DFT results

## HfPtSe4 [C2/m, No. 12], +3.6% isotropic strain within the (100) plane
PBE+D3(BJ) results
density of states within about 0.2 eV of the Fermi level: 0.155 states/eV per atom
energy relative to the unstrained cell: 18.28 meV/atom
mean in-plane stress, positive in tension: 3.553 GPa

## CoPd3 [P4/mmm, No. 123], pressurized to 4 GPa
WC results
density of states within about 0.2 eV of the Fermi level: 1.555 states/eV per atom
mean Fermi velocity: 2.065 10⁵ m/s
spin polarisation near the Fermi level: -56.66 %
largest spin moment on one atom: 2.063 μB
measured: CoPd3 (phase not stated) at ambient pressure: ordered moment 2 μB (for Co, neutron diffraction)

## ZrWC2 [P-6m2, No. 187], +1.2% isotropic strain within the (0001) plane
rev-vdW-DF2 results
density of states within about 0.2 eV of the Fermi level: 0.654 states/eV per atom
mean Fermi velocity: 2.990 10⁵ m/s
energy relative to the unstrained cell: 6.095 meV/atom
mean in-plane stress, positive in tension: 6.792 GPa

## PdNi3 [Cmmm, No. 65], -2.4% isotropic strain within the (100) plane
PBEsol results
density of states within about 0.2 eV of the Fermi level: 1.603 states/eV per atom
spin polarisation near the Fermi level: -76.84 %
largest spin moment on one atom: 0.714 μB
energy relative to the unstrained cell: 16.66 meV/atom
mean in-plane stress, positive in tension: -9.520 GPa

## ZrTaC2 [R-3m, No. 166]
PBEsol results
density of states within about 0.2 eV of the Fermi level: 0.262 states/eV per atom

## rock-salt TiN [Fm-3m], -2.4% uniaxial strain along [111]
WC results
density of states within about 0.2 eV of the Fermi level: 0.415 states/eV per atom
mean Fermi velocity: 7.084 10⁵ m/s

## Sn2GeSi [Pmm2, No. 25], +3% isotropic strain within the (001) plane
PBE results
remark: doubtful
density of states within about 0.2 eV of the Fermi level: 0.074 states/eV per atom

## C15 ZrMo2 [Fd-3m], +1.6% biaxial strain in the (001) plane, other dimensions held
PBEsol results
density of states within about 0.2 eV of the Fermi level: 0.564 states/eV per atom
energy relative to the unstrained cell: 12.31 meV/atom
mean in-plane stress, positive in tension: 6.599 GPa

## CuBiTeSe [Pmc21, No. 26], (100) plane strained biaxially by +3%, remaining dimensions unchanged
PBE results
remark: doubtful
density of states within about 0.2 eV of the Fermi level: 0.072 states/eV per atom

## WRuIr2 [Pmm2], +1% uniaxial strain along [001]
r²SCAN+rVV10 results
density of states within about 0.2 eV of the Fermi level: 0.532 states/eV per atom
mean Fermi velocity: 5.349 10⁵ m/s

## Ti2P4Se [P-6m2]
r2SCAN results
density of states within about 0.2 eV of the Fermi level: 0.543 states/eV per atom

## MnGa2PbO6 [P-6m2]
PBE results
density of states within about 0.2 eV of the Fermi level: 0.138 states/eV per atom
spin polarisation near the Fermi level: 10.14 %
largest spin moment on one atom: 3.119 μB

## AuCd4 [Ccce]
r2SCAN results
remark: doubtful
density of states within about 0.2 eV of the Fermi level: 0.307 states/eV per atom

## Cu2AsBr [P3m1], -3% uniaxial strain along [11-20]
r2SCAN results
density of states within about 0.2 eV of the Fermi level: 0.294 states/eV per atom
mean Fermi velocity: 5.825 10⁵ m/s

## Ca2MgPdHg [Imm2, No. 44]
r2SCAN results
density of states within about 0.2 eV of the Fermi level: 0.525 states/eV per atom

## C11b WSi2, ε_[001] = +2%, uniaxial
r2SCAN results
density of states within about 0.2 eV of the Fermi level: 0.077 states/eV per atom